Calculated properties

| compound | symmetry | system | theory | hole conductivity effective mass (directional harmonic mean) [m_0] |
|---|---|---|---|---|
| Al1 P1 S1 Si1 | P3m1 | 2D sheet, 2 layers | PBEsol+D3(BJ) | 2.944 |
| Ge1 Mg1 O6 Si1 Zn1 | Cm | - | DFT-r2SCAN | 1.493 |
| Cl2 O1 Pt2 | I41/amd | - | DFT-HSE06 | 1.498 |
| Sr2CaPbSe4 | P2/m | - | DFT-HSE06 | 0.643 |